Simulation summary

According to DFT-HSE06, Cd on Al's site in GaAl3P4 (space group P-43m) (an ordered alloy) has a nearest-neighbour Cd–P distance, charge state 0 of 2.47 Å, a distance of the Cd atom from the lattice site, charge 0 of 0.10 Å, a nearest-neighbour Cd–P distance, charge state -1 of 2.51 Å and a distance of the Cd atom from the lattice site, charge -1 of 0.01 Å.